ceria (ceric oxide), (110) facet, 9.5 Å thick layer by HISS (remark: doubtful: it includes the strain energy of another functional's geometry) → γ_surf 1.34 J/m2; vs expt.: CeO2 (Fm-3m): mean surface energy 1.16 J/m² (surface enthalpy, anhydrous surface, averaged over facets, calorimetry on nanoparticles)
Cs2NaLi3As2 (space group Pm), Sr atom occupying a Na lattice site (Sr_Na), site fraction 1/4 by DFT-HSE06 → substitution energy E_sub 0.18 eV
Ru2Co (0001) (space group P-3m1), 6.3 Å thick layer by MACE-MPA-0 (machine-learned potential) → γ_surf 2.53 J/m2
ScPbIO6 (space group P312) by MACE-MPA-0 (machine-learned potential) → lowest optical phonon frequency at Γ (imaginary shown as negative) 66.65 cm⁻¹
Co2Ga2Ge (10-10) (space group P-3m1), 3.4 Å thick layer by HISS+SOC (remark: doubtful: the cells may be in different spin or electronic states, so their differences needn't come from the stated change) → DOS near EF (about ±0.2 eV) 0.357 states/eV per atom
CaMgRu2O6 (space group P312) by DFT (LDA) (remark: not the ground state; doubtful) → V/N 11.6 Å³/atom
Sc3Si5 (space group P31m), Ga atom occupying a Si lattice site (Ga_Si) (6-fold site), site fraction 1/15 by DFT (LDA) → DOS near EF (about ±0.4 eV) 0.351 states/eV per atom
Sb2SeTe2 (space group P2/m), 2D sheet, 1 monolayer by r2SCAN+D3(BJ) → energy of cleavage 0.32 J/m2